DFT results

Calculations on the reaction C6H12BO3* + H* → C6H13BO3 at a full inhibitor layer of pinacolborane (bound by HBpin + H* → BC6H12O2* + H2; 2.7 per nm²) on a-Al2O3 slab with 7.2 surface OH per nm² (1.11 nm² surface unit cell) with transition-state theory on r²SCAN+rVV10 (remark: this method missed its lab check on layers' densities and losses; one patch of a glass that a learned potential made; the slab has a lower form) yield a common logarithm of the net per-site reaction rate in s⁻¹ at 150 °C, competition from other reactions ignored of 2.0, a common logarithm of the net per-site reaction rate in s⁻¹ at 250 °C, competition from other reactions ignored of 5.3, a common logarithm of the net per-site reaction rate in s⁻¹ at 350 °C, competition from other reactions ignored of 7.4 and a common logarithm of the net per-site reaction rate in s⁻¹ at 450 °C, competition from other reactions ignored of 8.6.